Simulation summary

According to B2GP-PLYP-D3(BJ)//ωB97X-D3(BJ), the gas-phase dissociative ionization e⁻ + Hf(vinyl)(OMe)3 → Hf(vinyl)(OMe)2 + OCH3⁺ (rearranged) + 2 e⁻ (remark: not checked against measurements) has a thermochemical reaction threshold ΔE(0 K) of 12.54 eV.
At the RPBE//rev-vdW-DF2 level, acac* + CH3CH2OH* → Hacac* + CH3CH2O* on Co(0001) (Hacac: acetylacetone (enol), acac: acetylacetonate) (remark: not checked against measurements) shows a reaction energy for separately adsorbed reactants and products of 0.04 eV.
According to rev-vdW-DF2, an ordered monolayer of the carboxylic acid C12H24O3 (R-COOH → RCOO* + ½ H2, R = 11-hydroxyundecyl) on clean Ru(0001) single-crystal surface (coverage 3.97 molecules nm⁻², 1 per surface cell) (remark: not checked against measurements) has an energy change per molecule on reaction of the gas with the uncoated surface (negative if energy is released) of -2.20 eV, an area-normalised energy of reaction between the uncoated substrate and the vapour (negative when exothermic) of -8.7 eV/nm² and a Φ_bare of 5.34 eV.
At the rev-vdW-DF2//r2SCAN+rVV10 level, the removal of one surface atom as Cu(g) on S adsorbed on clean Cu(110), coverage 5.6 nm⁻² (simulation cell with a 0.72 nm² cross-section parallel to the surface) (remark: not checked against measurements; an upper bound) shows a minimum removal energy over the sites sampled, any ligands coming from the surface of 3.72 eV.
At the rev-vdW-DF2 level, the decomposition of adsorbed Ru(CH3C(CH2)CH3)Cl3 into adsorbed RuCl3 and adsorbed CH3C(CH2)CH3 on the Al-terminated (100) surface of RuAl (remark: this method puts whole depositions too far uphill; a bond is so stretched that an adsorbate may be little more than its pieces) shows a reaction energy for separately adsorbed reactants and products of 0.76 eV.
According to rev-vdW-DF2 on r2SCAN+rVV10 geometries, the reaction B-N + NH3 → B-NH2 + H-N of one molecule with one B-N bond in amorphous sp²-bonded BN (at one 1.47 Å bond picked as typical, with the attacked B bonded to 3 N, and the leaving N to 3 B at angles of 110° and 122° to the bond) (remark: barely checked against measurements; the glass is a bond-switching model; other bonds change too; probably about 0.2 eV too low, to judge by coupled cluster on molecules; includes the molecule's move from another atom, where it may react more easily; the attacked bond doesn't fully break) has an energy barrier relative to the most stable pre-reaction complex at the bond of 2.22 eV.
According to r²SCAN, Mo at a substitutional site in Si (neutral defect with 2 unpaired electrons) has a nearest-neighbor Mo–Si distance (4 Si atoms) of 2.45 angstrom and a Mo–Si bond-stretching stiffness for each of the 4 Si atoms closest to Mo of 9.1 eV/Å².
According to r2SCAN+rVV10 in VASP, C2H4 on the siloxane-terminated α-quartz SiO2(0001) surface (0.70 intact molecules per nm²) (remark: not checked against measurements) has an adsorbate binding energy Eb (more negative = stronger binding) of -0.18 eV.
According to transition-state theory on PBE0-D3(BJ), the gas-phase reaction In(vinyl)3 → InH(vinyl)2 + C2H2 (remark: not checked against measurements) has a log10 k∞ (s⁻¹) at 200 °C of -10.7, a log10 k∞ (s⁻¹) at 300 °C of -6.3 and a log10 k∞ (s⁻¹) at 400 °C of -3.1.
According to HSE06 on r2SCAN geometries, an In atom (neighbours O at 2.04, 2.09 and 2.30 Å; nearest metal Zn at 3.12 Å; 2.88 Å from the defect) with the most spin in its sphere at an O vacancy holding one H (charge 0; as H on metal; the missing O was bonded to 1 In, 1 Ga and 2 Zn; nearest metals Ga at 1.9 Å, Zn at 2.4 Å, Zn at 2.5 Å, In at 2.9 Å and Ga at 3.4 Å) in amorphous InGaZnO4 (cooled at 270 K/ps) (remark: not checked against measurements; a learned potential made the glass; this method's Ga and In couplings were 30 to 70% too small in two measured radicals; the isotropic part lacks core polarization; this form is never the stable one in HSE06) has an isotropic hyperfine constant A_iso of ¹¹⁵In of 6466 MHz, a principal value of A(¹¹⁵In) with the smallest magnitude of 6355 MHz, an A_mid(¹¹⁵In) (hyperfine principal value of intermediate magnitude) of 6360 MHz and a ¹¹⁵In hyperfine coupling tensor principal component (largest in magnitude) of 6684 MHz.
At the ωB97M-V/C-PCM//B3LYP-D4 with no outer waters and a literature proton hydration energy level, the formation of neutral [Al(C6H5O7)(H2O)3] and H⁺ from the [Al(C6H6O7)(H2O)3]⁺ cation in water (ligand, in any protonation state: citrate) (remark: the same calculation in ωB97M-V/SMD missed its lab check) shows an ionisation constant pKa at 25 °C of -4.2.
At the PBEsol on HSE06 geometries level, the F-N pair (F_O–N_O) in monoclinic HfO2 (charge -1, spin 1/2, on the O site with 4 Hf at a mean 2.20 Å and the O site with 3 Hf at a mean 2.08 Å, about C1 symmetry, nucleus: Hf with 7 O at 2.04 to 2.24 Å, 3.53 Å from the atom with the most spin) shows a local spin population from Voronoi analysis of 0.016 electrons.
According to a collision-limit estimate on ωB97M(2)//PBE0-D3(BJ), the gas-phase reaction ReO3(OiPr) → ReO3 + OiPr (remark: not checked against measurements) has a maximum possible log10 k∞ at 200 °C, k∞ in s⁻¹ of -27.0, a maximum possible log10 k∞ at 300 °C, k∞ in s⁻¹ of -18.9 and a maximum possible log10 k∞ at 400 °C, k∞ in s⁻¹ of -13.2.
At the optB88-vdW//r2SCAN+rVV10 level, the reaction [C7H5O2]* + MoO2Cl2 → Cl* + [C7H5O2]MoO2Cl at a full inhibitor layer of benzoic acid (bound by PhCOOH + NH2* → C7H5O2* + NH3; 4.3 per nm²) on amorphous Si3N4, surface groups: 4.3 NH2/nm² + 4.3 NH/nm² (cell footprint 1.16 nm²) (remark: not checked against measurements; its edge-sharing tetrahedra may be unusually reactive; one patch of a glass that a learned potential made; the slab has a lower form) shows a reaction energy from the separated reactants to the adsorbed products of 0.30 eV and a net reaction energy with reactants and products at infinite separation of 0.74 eV.
At the DD-r2SCAN level, the P-N pair (P_C–N_i) in 4H-SiC (most stable configuration of each charge state) (remark: the pair may not be bound; not checked against measurements) shows a min eig(Pij), elastic dipole tensor, q = +2, EF − E_VBM = 0 (positive for expansion) of 1.8 eV, a middle eigenvalue of the elastic dipole tensor, charge state +2, EF at the valence band maximum (positive for lattice expansion) of 29.4 eV and an elastic dipole tensor, max. principal value (q = +2, EF at VBM, > 0 for expansion) of 49.2 eV.
At the ωB97M-V//r2SCAN+rVV10 level, the reaction Ge-H* + Ge2H6 → Ge-GeH3* + GeH4 on 2×1 reconstruction of the Si0.5Ge0.5 (100) surface terminated with one hydrogen per dimerized atom (cell footprint 1.22 nm²) (remark: r2SCAN+rVV10 missed its lab check on barriers; one random arrangement of the alloy) shows a transition-state energy relative to the adsorbed state of 2.75 eV and a transition-state energy referenced to the reactants at infinite separation of 2.25 eV.
At the HSE06-D3(BJ)//r2SCAN+rVV10 level, the reaction O-H* + AlMe2(OiPr) → O-AlMe(OiPr)* + CH4 (AlMe2(OiPr) = isopropoxodimethylaluminium) at a full inhibitor layer of aniline (bound by aniline + OH* → C6H6N* + H2O; 4.5 per nm²), less one molecule per cell, on a-Al2O3 (7.2 OH/nm²) (cell footprint 1.11 nm²) (remark: not checked against measurements; an unconfirmed saddle; one patch of a glass that a learned potential made; other bonds change too; the slab has a lower form) shows a transition-state energy referenced to the reactants at infinite separation of -0.40 eV, a transition-state energy relative to the adsorbed state of 0.66 eV and a transition-state destabilization by the inhibitor (positive if raised), inhibited minus uninhibited surface at their respective best sites of 1.49 eV.
At the ωB97M-V/SMD//B3LYP-D4 level, the conversion of HCl and S(GeH3)(GeH2OH) to GeH2Cl(OH) and SH(GeH3) in an aqueous medium (1 M undissociated species in pure water, implicit solvent only) (remark: checked against only a few measurements) shows a ΔrG(25 °C) of -32.9 kJ/mol and an electronic energy of reaction of -26.1 kJ/mol.
At the rev-vdW-DF2 level, the elementary step CH3NC* + * → CH2NC* + H* on Mo(111) (remark: not checked against measurements) shows a reaction energy for separately adsorbed reactants and products of -0.07 eV.
At the r2SCAN+rVV10 level, a short-circuited Ir(001)/BaTiO3(001)/Ir(001) capacitor with a tetragonal P4mm film (16 cation planes thick, ending in TiO2 below and BaO above, fcc Ir strained to fit the film, abrupt single-domain model, polarized toward the top interface, planes counted from the interface that the polarization points away from) (remark: not checked against measurements) shows an avg. cation Bader charge, cation plane no. 7 of 2.28 e, an avg. cation Bader charge, cation plane no. 8 of 1.56 e, an avg. cation Bader charge, cation plane no. 9 of 2.28 e, an avg. cation Bader charge, cation plane no. 10 of 1.56 e, an avg. cation Bader charge, cation plane no. 11 of 2.28 e and an avg. cation Bader charge, cation plane no. 12 of 1.56 e.
At the optB88-vdW//r2SCAN+rVV10 level, the reaction [S]* + MoO2Cl2 → Cl* + [S]MoO2Cl* at a full inhibitor layer of butanethiol (bound by BuSH → C4H9* + S* + ½ H2; 2.7 per nm²) on bare W(110) (1.48 nm² cell) (remark: not checked against measurements) shows a reaction energy from the separated reactants to the adsorbed products of -0.83 eV and a net reaction energy with reactants and products at infinite separation of 3.38 eV.
According to scalar-relativistic r2SCAN, the krypton–strontium neutral-atom pair in isolation (lowest state found, a positive value means Sr is the positive end of the dipole) has a net electric dipole at a pair distance of 2.2 Å of -1.98 D, a net electric dipole at a pair distance of 2.4 Å of -2.63 D, a net electric dipole at a pair distance of 2.6 Å of -2.99 D, a net electric dipole at a pair distance of 2.8 Å of -3.06 D, a net electric dipole at a pair distance of 3 Å of -2.91 D and a net electric dipole at a pair distance of 3.25 Å of -2.52 D.
At the r²SCAN level, interstitial Ag in amorphous Ta2N (atom relaxed after insertion at the largest voids, unweighted mean over sites) (remark: a learned potential made the glass) shows a Bader charge of Ag at its equilibrium site of -0.75 e, a Bader atomic volume of Ag in the relaxed resting position of 18.7 Å^3, a magnetic moment of Ag at rest of 0.0 Bohr magnetons and a nearest-neighbor distance of Ag in the relaxed structure of 2.53 angstrom.
According to TASK, complex of one oxygen vacancy and 2 hydrogen atoms near the a-HfO2/a-InGa3Zn2O8 interface (5.8 Å into the a-HfO2 from interface 1) (remark: one site in one model; the passivant doesn't stay bonded at the defect; the same calculation in HSE06 missed its lab check) has a (+4/+2) charge transition level above the VBM of amorphous InGa3Zn2O8 of 2.37 eV.
At the scalar-relativistic r2SCAN level, the iron–tantalum neutral-atom pair in isolation (lowest electronic state found, interaction energy divided by the bare nuclear Coulomb repulsion) (remark: not checked against measurements; lacks spin-orbit coupling, which matters here) shows a ratio of the interatomic potential to the unscreened nuclear Coulomb repulsion at 1.6 Å of -8.92e-06 and a ratio of the interatomic potential to the unscreened nuclear Coulomb repulsion at 1.8 Å of -0.000160.
At the collision-limit rate theory on ωB97M-V//ωB97X-D3(BJ) level, the metathesis reaction YCl3 + AlH3 → YHCl2 + AlH2Cl in the gas phase (remark: not checked against measurements; no saddle was found, and the real rate may be far lower; the pair may be trapped as a complex) shows a log10 of the upper-bound bimolecular rate constant in cm³/(molecule·s) at 100 °C (high-pressure limit) of -17.1, a log10 of the upper-bound bimolecular rate constant in cm³/(molecule·s) at 200 °C (high-pressure limit) of -15.1, a log10 of the upper-bound bimolecular rate constant in cm³/(molecule·s) at 300 °C (high-pressure limit) of -13.8 and a log10 of the upper-bound bimolecular rate constant in cm³/(molecule·s) at 400 °C (high-pressure limit) of -12.8.
According to B3LYP-D4/C-PCM, the aqueous oxidation of the Si-Si bond of SiH(SiH3)2-SiH3 (a cluster model of silicon) by HO2⁻ (3 further explicit waters, etchant at 1 mol/L, multistep oxidation) (remark: this method missed its lab check) has a free energy difference at 25 °C between the two points that fix the ωB97M-V barrier (upper minus lower) of 55.9 kJ/mol.
According to PBE0-D3(BJ), the gas-phase reaction GaMe2Cl + NH3 → GaMeCl(NH2) + CH4 has a magnitude of the imaginary vibrational frequency at the first-order saddle point of 1520 1/cm, a length of the N-H bond being cleaved at the first-order saddle point of 1.354 angstrom, a length of the Ga-C bond being cleaved at the first-order saddle point of 2.226 angstrom, a forming C-H bond length in the transition state of 1.401 angstrom and a forming Ga-N bond length in the transition state of 1.962 angstrom.
According to r2SCAN-D4//ωB97X-D3(BJ), dissociative electron capture by gaseous GaH3(C2H4) to give GaH2(C2H4)⁻ and atomic hydrogen (remark: not checked against measurements) has a thermochemical reaction threshold ΔE(0 K) of 1.63 eV.
At the ωB97X-D3(BJ) level, gaseous Mo(CO)3(PH3)⁺ (doublet, cation of: tricarbonyl(phosphine)molybdenum) shows a largest ∠C–Mo–P of 177 degrees.
At the r2SCAN+rVV10//rev-vdW-DF2 level, an adlayer of dmap on Ni/Si-terminated NiSi(111) (1.54 nm² cell, dmap: 1-dimethylamino-2-propoxide) (remark: not checked against measurements; a forced packing, past saturation) shows a coverage-dependent average formation energy per adsorbate, θ = 4.5 nm⁻², relative to CH4, H2O, NH3 and H2 in the gas phase of 4.06 eV.
According to PBEsol ΔSCF on r2SCAN+rVV10 geometries, an O atom (bonded to Mo, and to Ti of the surface; one of 2 alike) of intact adsorbed MoO2Cl2 on clean (100)-oriented TiN surface (at a coverage of 0.86/nm²) (remark: not checked against measurements) has an O 1s binding energy shift relative to O bonded to Mo in gas-phase MoO2Cl2 (work function of the adsorbate-free surface added) of -5.54 eV.